Computed values

Crystal & Symmetry & Theory & Compression modulus [GPa] \\
\hline
Ni2CoGa & I4/mmm & r²SCAN & 195 \\
tetragonal Y-Hf-Sn compound YHfSn & P4/nmm, No. 129 & r²SCAN & 82 \\